Task: estimate the PET-OMat-S (machine-learned potential) result for ordered Mn₂CoSi₀.₂₅Ge₀.₇₅ in P4̄3m, no. 215.
Answer: V/N 11.6 Å³ per atom

Task: estimate the r2SCAN meta-GGA result for a (001) slab of CdO in Fm3̄m, no. 225 (film 11.8 angstroms in thickness).
Answer: E_surf 0.76 J/m^2
In experiments on CdO (Fm-3m), the mean surface energy is 0.5 J/m² (rough surface enthalpy from heat of dissolution of powder, heat of solution calorimetry).

Q: What does r²SCAN+rVV10 give for NiNb2S6 in C2/m?
A: The cell parameter a is 11.91 Å, the b is 3.281 Å and the c lattice constant is 9.876 Å.

Q: What does optB88-vdW give for the point defect Ga_Sn (site 1 of 3) in Sn₄In₃AgBa₂ in C222, no. 21 (substituted fraction x = 1/12) (remark: doubtful: it includes the strain energy of another functional's geometry)?
A: The ΔE_sub is -0.29 eV.

Q: What does r²SCAN+SOC give for the point defect Pd_La⁰ (6-fold site) in Pd₄LaB in P6/mmm, no. 191 (36-atom simulation cell)?
A: The DOS within ~0.4 eV of EF is 0.362 states/eV per atom.

Q: What does HSE06 hybrid DFT give for BiLi₃ in Cmcm, no. 63?
A: The theoretical VBM–CBM gap is 0.79 eV.
Experimentally, BiLi3 (Fm-3m) has a band gap of 0.7 eV (thermal gap).

Q: What does MACE-MPA-0 (machine-learned potential) give for Co substituting for Cu in CaMg2Cu2 in I4/mmm (1 in 10)?
A: The ΔE_sub is 0.81 eV.

Task: estimate the HSE06 hybrid DFT result for a (101̄0) slab of Al₄Fe₃Mn₂ in P3̄m1, no. 164 (film 7.1 angstroms in thickness) (remark: doubtful).
Answer: work function φ 3.92 eV

Q: What does DFT (PBEsol) give for NaTl2AlF6 in Fm-3m?
A: The CBM effective mass is 0.46 m_e.

Q: What does HSEsol give for a (101̄0) slab of Bi₂CuCs₅ in R3̄m, no. 166 (film 5.6 angstroms in thickness) (remark: doubtful: the k-mesh, or the interpolation on it, may be too coarse)?
A: The CBM depth below vacuum is 1.44 eV.

Q: What does DFT (PBEsol) give for a neutral N vacancy (next to 3 Hf and 3 Zr) in HfZr2TaN4 in P3m1 (32-atom cell)?
A: The DOS within ~0.4 eV of EF is 0.327 states/eV per atom.

Q: What does r2SCAN meta-GGA give for Au₂AgK₃As₂ in C2/m, no. 12?
A: The shear sound speed (polycrystalline) is 1.383 km/s and the Debye temperature from elastic constants is 152.4 K.

Task: estimate the HSE06 hybrid DFT result for a (112̄0) slab of ordered Mg₀.₄Zn₀.₆S₀.₄Te₀.₆ in R3m, no. 160 (film 6.3 angstroms in thickness).
Answer: theoretical VBM–CBM gap 3.01 eV

Task: estimate the HISS result for the (110) surface of Ag4Zn5Al in P4/mmm (3.9 Å film).
Answer: theoretical VBM–CBM gap 0.00 eV

Task: estimate the rMS-RPBEl result for a (101) slab of In₄Pd in P4/nbm, no. 125 (film 4.3 angstroms in thickness).
Answer: work function φ 3.91 eV

Q: What does HSE06 hybrid DFT give for MgMoPd6 in P4/mmm?
A: The DOS within ~0.4 eV of EF is 0.319 states/eV per atom.

Task: estimate the vdW-DF-cx result for the (100) surface of MnFeGe in Pnma (12.8 Å film) (remark: doubtful: differences from other cells or methods may come from unequal k-meshes, smearings or other settings).
Answer: highest spin magnetic moment among all atomic sites 3.641 Bohr magnetons

Q: What does optB86b-vdW give for the point defect Sn_Zn⁰ (site 1 of 2) in ordered ZnSn₀.₅Si₀.₅N₂ in I4̄, no. 82 (40-site supercell, all Δμ = 0 relative to the elemental phases) (remark: doubtful: it includes the strain energy of another functional's geometry)?
A: The ΔEf is 3.39 eV.

Task: estimate the HSE06 hybrid DFT result for the point defect C_B in AlB2-type ScB₂ (substituted fraction x = 1/16).
Answer: DOS within ~0.4 eV of EF 0.225 states/eV per atom

Q: What does r2SCAN meta-GGA give for Sb substituting for Sn (site 1 of 2) in La8Sn5P in I-4 (1 in 10)?
A: The DOS within ~0.4 eV of EF is 0.697 states/eV per atom.

Q: What does DFT-LDA give for a (100) slab of In₂Te in Cmcm, no. 63 (film 8.7 angstroms in thickness) (remark: doubtful: it includes the strain energy of another functional's geometry)?
A: The E_surf is 0.42 J/m^2.

Q: What does DFT (PBEsol) give for Mo₄W₂Ta₂Ti in C2/m, no. 12?
A: The heat of formation is -0.14 eV atom⁻¹.

Task: estimate the PET-OMat-S (machine-learned potential) result for a (001) slab of Ir₄CaSi₂ in P4₂/mnm, no. 136 (film 9.6 angstroms in thickness).
Answer: E_surf 1.92 J/m^2

Task: estimate the DFT (PBEsol) result for the point defect Ni_In in rock-salt InP in Fm3̄m, no. 225 (substituted fraction x = 1/16).
Answer: ΔE_sub -0.06 eV